{"formula": "O–H⁺ bonded proton at the (010)-plane 180° domain wall in Pca2₁ orthorhombic HfO2", "case": "defect with charge +1 at (0.25, 0.25, 0.25) of the nonpolar parent unit cell, 4-coordinate oxygen site, one per 53 Å² of a Pbca-like wall that reverses the tetragonal pattern and keeps the polar layers in register", "xc": "HSE06 on r2SCAN+rVV10 geometries", "remark": "not checked against measurements; the proton changes its anion as the wall passes; uncorrected for its images' field, which can attract the wall", "magnitude of the energy change of the defect from one domain to the other [eV]": 0.000}
{"formula": "180° domain wall on (010) in ferroelectric orthorhombic Pca2_1 ZrO2 with Gd substituted for Zr at the wall", "case": "tetragonal mode preserved across the wall, polar layers in registry, charge state -1, defect at (0, 0, 0) in the nonpolar parent cell, one defect per 54 Å² of wall", "xc": "r2SCAN on r2SCAN+rVV10 geometries", "remark": "not checked against measurements; uncorrected for its images' field, which can attract the wall", "magnitude of the energy change of the defect from one domain to the other [eV]": 0.001}
{"formula": "lanthanum replacing zirconium paired with a vacancy of oxygen at the 180-degree domain wall on (010) in polar orthorhombic (Pca21) ZrO2", "case": "tetragonal mode flipped at the wall with zero polar-layer shift (local Pbca stacking), total defect charge +1, sites (0, 0, 0) and (-0.25, -0.25, -0.25) of the nonpolar prototype cell, 3-fold O site, areal pair density 1/(54 Å²)", "xc": "r2SCAN on r2SCAN+rVV10 geometries", "remark": "not checked against measurements; the defect changes its form as the wall passes; uncorrected for its images' field, which can attract the wall", "magnitude of the energy change of the defect from one domain to the other [eV]": 1.242}
{"formula": "O vacancy at the 180° domain wall on (010) in polar orthorhombic (Pca2₁) HfO2", "case": "tetragonal order parameter of equal sign on both sides, polar layers in registry, charge q = +2, defect at (0.25, 0.75, 0.25) referred to the nonpolar parent cell, O site (CN 3), 106 Å² of wall per defect", "xc": "r2SCAN+rVV10", "remark": "not checked against measurements; uncorrected for its images' field, which can attract the wall", "magnitude of the energy change of the defect from one domain to the other [eV]": 0.013}
{"formula": "Ta_Li at the 180° (11-20) DW in R3c-LiNbO3", "case": "on the Y wall with the defect in charge state +4 at (0.25, 0.25, 0.25) of the paraelectric parent's rhombohedral cell, one defect every 82 Å² of wall", "xc": "HSE06 on r2SCAN+rVV10 geometries", "remark": "not checked against measurements; uncorrected for its images' field, which can attract the wall", "magnitude of the energy change of the defect from one domain to the other [eV]": 0.001}
{"formula": "O vacancy at the 180° domain wall on (010) in polar orthorhombic (Pca2₁) Hf0.5Zr0.5O2", "case": "tetragonal distortion pattern retained, polar layers in registry, alternating cation planes along [001], q = +2, defect at fractional coordinates (0.25, 0.25, 0.25) of the nonpolar parent, 4-coordinate O site, 53 Å² of wall per defect", "xc": "r2SCAN+rVV10", "remark": "not checked against measurements; uncorrected for its images' field, which can attract the wall", "magnitude of the energy change of the defect from one domain to the other [eV]": 0.071}
{"formula": "magnesium substituting for aluminum at the 180-degree domain wall on (10-10) in wurtzite AlN", "case": "IDB* in the zigzag orientation, -2% equibiaxial strain transverse to the polarization, -1 charge state, 92 Å² of boundary per defect", "xc": "r2SCAN+rVV10", "remark": "not checked against measurements; uncorrected for its images' field, which can attract the wall", "magnitude of the energy change of the defect from one domain to the other [eV]": 0.000}
{"formula": "a proton bound to O at the 180° domain wall on (010) in polar orthorhombic (Pca21) ZrO2", "case": "with the tetragonal pattern kept and the polar layers in register, charge +1, defect at (0.25, 0.75, 0.25) of the non-polar parent's cell, 3-fold O site, one defect per 54 Å² of wall", "xc": "PBEsol on r2SCAN+rVV10 geometries", "remark": "not checked against measurements; the proton changes its anion as the wall passes; uncorrected for its images' field, which can attract the wall", "magnitude of the energy change of the defect from one domain to the other [eV]": 0.008}
{"formula": "180° domain wall on (100) in ferroelectric orthorhombic Pca2_1 HfO2 with Y substituted for Hf at the wall", "case": "tetragonal mode preserved across the wall, polar layers in registry, charge state -1, defect at (0, 0, 0) in the nonpolar parent cell, one defect per 51 Å² of wall", "xc": "r2SCAN on r2SCAN+rVV10 geometries", "remark": "not checked against measurements; uncorrected for its images' field, which can attract the wall", "magnitude of the energy change of the defect from one domain to the other [eV]": 0.005}
{"formula": "Y in place of Zr paired with a vacancy of O at the 180° domain wall on (010) in polar orthorhombic (Pca21) ZrO2", "case": "with the tetragonal pattern reversed and the polar layers in register, which is locally Pbca, charge +1, defect at (0, 0, 0) and (0.25, -0.25, -0.25) of the non-polar parent's cell, 3-fold O site, one defect per 54 Å² of wall", "xc": "r2SCAN+rVV10", "remark": "not checked against measurements; the defect partly reverses its neighbours; the defect changes its form as the wall passes; uncorrected for its images' field, which can attract the wall", "magnitude of the energy change of the defect from one domain to the other [eV]": 0.163}
{"formula": "180° domain wall on (010) in ferroelectric orthorhombic Pca2_1 Hf0.5Zr0.5O2 with La substituted for Hf at the wall", "case": "tetragonal pattern preserved, polar layers aligned, layered cation ordering alternating along c, charge state -1, defect at (0, 0, 0) in the nonpolar parent cell, one defect per 53 Å² of wall area", "xc": "PBEsol on r2SCAN+rVV10 geometries", "remark": "not checked against measurements; uncorrected for its images' field, which can attract the wall", "magnitude of the energy change of the defect from one domain to the other [eV]": 0.000}
{"formula": "180° domain wall on (100) in ferroelectric orthorhombic Pca2_1 Hf0.5Zr0.5O2 with N substituted for O at the wall", "case": "with the tetragonal pattern reversed and the polar layers in register, cations ordered in planes that alternate along c, charge -1, defect at (0.25, 0.25, 0.25) of the non-polar parent's cell, 4-fold O site, one defect per 51 Å² of wall", "xc": "LDA on r2SCAN+rVV10 geometries", "remark": "not checked against measurements; uncorrected for its images' field, which can attract the wall", "magnitude of the energy change of the defect from one domain to the other [eV]": 0.005}
{"formula": "ferroelectric Pca21 Hf0.5Zr0.5O2 with the Y_Hf–V_O pair at a head-to-tail 90° (011) domain wall", "case": "a twin that exchanges b and c, by the operation (a,c,b), cations ordered in planes that alternate along a, charge +1, defect at (0, 0, 0) and (0.25, -0.25, -0.25) of the non-polar parent's cell, 3-fold O site, one defect per 75 Å² of wall", "xc": "LDA on r2SCAN+rVV10 geometries", "remark": "not checked against measurements; the periodic cell distorts the wall's potential step; uncorrected for its images' field, which can attract the wall", "magnitude of the energy change of the defect from one domain to the other [eV]": 0.001}
{"formula": "aluminum replacing hafnium paired with a vacancy of oxygen at the 180-degree domain wall on (010) in polar orthorhombic (Pca21) Hf0.5Zr0.5O2", "case": "tetragonal pattern: kept, polar layers: in register, cation order: alternating planes along c, defect charge: +1, positions in nonpolar parent cell: (0, 0, 0) and (-0.25, -0.25, -0.25), O site coordination: 3, wall area per defect: 53 Å²", "xc": "HSE06 on r2SCAN+rVV10 geometries", "remark": "not checked against measurements; the defect partly reverses its neighbours; uncorrected for its images' field, which can attract the wall", "magnitude of the energy change of the defect from one domain to the other [eV]": 0.575}
{"formula": "180° domain wall on (100) in ferroelectric orthorhombic Pca2_1 HfO2 with Gd substituted for Hf at the wall", "case": "tetragonal mode preserved across the wall, polar layers in registry, charge state -1, defect at (0.5, 0, 0.5) in the nonpolar parent cell, one defect per 51 Å² of wall", "xc": "r2SCAN+rVV10", "remark": "not checked against measurements; uncorrected for its images' field, which can attract the wall", "magnitude of the energy change of the defect from one domain to the other [eV]": 0.001}
{"formula": "lanthanum substituting for aluminum at the 180-degree domain wall on (21-30) in wurtzite AlN", "case": "IDB* with kinks 2.5 u.c. apart, migration step = shift of the existing kinks, q = 0, A_wall = 82 Å² per defect", "xc": "LDA on r2SCAN+rVV10 geometries", "remark": "not checked against measurements", "magnitude of the energy change of the defect from one domain to the other [eV]": 0.000}
{"formula": "180° domain wall on (100) in ferroelectric orthorhombic Pca2_1 HfO2 with Ta substituted for Hf at the wall", "case": "tetragonal mode preserved across the wall, polar layers in registry, charge state +1, defect at (0, 0, 0) in the nonpolar parent cell, one defect per 51 Å² of wall", "xc": "r2SCAN+rVV10", "remark": "not checked against measurements; uncorrected for its images' field, which can attract the wall", "magnitude of the energy change of the defect from one domain to the other [eV]": 0.004}
{"formula": "lanthanum replacing hafnium paired with a vacancy of oxygen at the 180-degree domain wall on (010) in polar orthorhombic (Pca21) HfO2", "case": "tetragonal mode flipped at the wall with zero polar-layer shift (local Pbca stacking), total defect charge +1, sites (0, 0, 0) and (-0.25, -0.25, -0.25) of the nonpolar prototype cell, 3-fold O site, areal pair density 1/(53 Å²)", "xc": "HSE06 on r2SCAN+rVV10 geometries", "remark": "not checked against measurements; the defect changes its form as the wall passes; uncorrected for its images' field, which can attract the wall", "magnitude of the energy change of the defect from one domain to the other [eV]": 1.267}
{"formula": "substitutional Ce atom occupying the Hf site at the (011) wall between head-to-tail 90° domains in polar orthorhombic HfO2 (Pca21)", "case": "b↔c twin, operation (a,c,b), charge state 0, defect at (0, 0, 0) in the nonpolar parent cell, one defect per 74 Å² of domain wall", "xc": "LDA on r2SCAN+rVV10 geometries", "remark": "not checked against measurements", "magnitude of the energy change of the defect from one domain to the other [eV]": 0.002}
{"formula": "180° domain wall on (100) in ferroelectric orthorhombic Pca2_1 HfO2 with Al substituted for Hf at the wall", "case": "tetragonal mode preserved across the wall, polar layers in registry, charge state -1, defect at (0.5, 0, 0.5) in the nonpolar parent cell, one defect per 51 Å² of wall", "xc": "r2SCAN+rVV10", "remark": "not checked against measurements; uncorrected for its images' field, which can attract the wall", "magnitude of the energy change of the defect from one domain to the other [eV]": 0.003}
{"formula": "substitutional Si atom occupying the Hf site at the (011) wall between head-to-tail 90° domains in polar orthorhombic HfO2 (Pca21)", "case": "b↔c twin, operation (a,c,b), charge state 0, defect at (0.5, 0.5, 0) in the nonpolar parent cell, one defect per 74 Å² of domain wall", "xc": "r2SCAN+rVV10", "remark": "not checked against measurements", "magnitude of the energy change of the defect from one domain to the other [eV]": 0.007}
{"formula": "Zr in place of Hf at the 180° domain wall on (100) in polar orthorhombic (Pca21) HfO2", "case": "with the tetragonal pattern kept and the polar layers in register, charge 0, defect at (0, 0, 0) of the non-polar parent's cell, one defect per 51 Å² of wall", "xc": "HSE06 on r2SCAN+rVV10 geometries", "remark": "not checked against measurements", "magnitude of the energy change of the defect from one domain to the other [eV]": 0.001}
{"formula": "aluminum replacing zirconium paired with a vacancy of oxygen at the 180-degree domain wall on (100) in polar orthorhombic (Pca21) ZrO2", "case": "with the tetragonal pattern reversed and the polar layers in register, charge +1, defect at (0, 0, 0) and (0.25, -0.25, -0.25) of the non-polar parent's cell, 3-fold O site, one defect per 51 Å² of wall", "xc": "r2SCAN+rVV10", "remark": "not checked against measurements; the defect partly reverses its neighbours; the defect changes its form as the wall passes; uncorrected for its images' field, which can attract the wall", "magnitude of the energy change of the defect from one domain to the other [eV]": 0.369}
{"formula": "O–H⁺ bonded proton at the (100)-plane 180° domain wall in Pca2₁ orthorhombic Hf0.5Zr0.5O2", "case": "tetragonal distortion pattern retained, polar layers in registry, alternating cation planes along [001], q = +1, defect at fractional coordinates (0.25, 0.75, 0.25) of the nonpolar parent, 3-coordinate O site, 51 Å² of wall per defect", "xc": "HSE06 on r2SCAN+rVV10 geometries", "remark": "not checked against measurements; uncorrected for its images' field, which can attract the wall", "magnitude of the energy change of the defect from one domain to the other [eV]": 0.013}
{"formula": "arsenic substituting for nitrogen at the 180-degree domain wall on (10-10) in wurtzite AlN", "case": "zigzag-type IDB*, defect charge state 0, defect coverage of one per 185 Å² of wall", "xc": "r2SCAN+rVV10", "remark": "not checked against measurements", "magnitude of the energy change of the defect from one domain to the other [eV]": 0.000}
{"formula": "strontium replacing hafnium paired with a vacancy of oxygen at the 180-degree domain wall on (010) in polar orthorhombic (Pca21) Hf0.5Zr0.5O2", "case": "tetragonal pattern: kept, polar layers: in register, cation order: alternating planes along c, defect charge: 0, positions in nonpolar parent cell: (0, 0, 0) and (0.25, -0.25, 0.25), O site coordination: 3, wall area per defect: 53 Å²", "xc": "r2SCAN+rVV10", "remark": "not checked against measurements; the defect partly reverses its neighbours; the defect changes its form as the wall passes", "magnitude of the energy change of the defect from one domain to the other [eV]": 1.031}